Computed values

amorphous Ga-Zn oxide (Ga:Zn = 2:1), O atom (bonded to 3 Ga at 1.81 to 1.88 Å), defect-free, quenched sample 4 / LAK on r²SCAN geometries (remark: such values missed their lab check; a learned potential made the glass) / quadrupole coupling C_Q of ¹⁷O: 4.70 MHz